Computed values

- MnBr2 (I-42d): r²SCAN+U+rVV10 net magnetization 0.00 μB per atom
- ordered Cs0.5Rb0.5Br3 (P2_1): DFT (r2SCAN) net magnetization 0.00 μB per atom